First-principles data

Within rev-vdW-DF2 with HSE06 band edges, Sr at the Al position in ordered In0.5Al0.5P (P-4m2, #115) (each chemical potential set to the energy per atom of the pure element) (remark: not converged with the cell's size; not checked against measurements) is found to have a formation energy with the Fermi level at midgap of 0.99 eV and a thermodynamically stable charge state at E_F = E_VBM + E_g/2 of -1 e.